Simulation summary

We ran PBE0-D3(BJ)//ωB97X-D3(BJ) on the gas-phase dissociative ionization e⁻ + TeMe(NEt2) → Te(NEt2) + CH3⁺ + 2 e⁻ (remark: not checked against measurements) and found that its thermochemical threshold energy at 0 K is 12.00 eV. When the gas-phase ion-pair formation e⁻ + Mg(NH2)(NHtBu) → Mg(NH2)⁻ + NHtBu⁺ (rearranged) + e⁻ is calculated with CCSD(T)//ωB97X-D3(BJ) (remark: not checked against measurements), the thermochemical threshold energy at 0 K is 7.37 eV.